crystal	functional	energy relative to the initial configuration [eV]
Si: the Si(001) surface with 1 Al and 2 O added, structure a6e452	PBEsol	0.01